First-principles data

Compound  Symmetry  Case  Method  Result
Hf2N4RuTi  Pmmm  at p = 6 GPa  SCAN  mean atomic volume 10 Å3/atom
Al5Mg2  I4/mmm  uniaxially strained by -2.4% along [110]  DFT (PBEsol)  mean transverse normal strain 0.635 %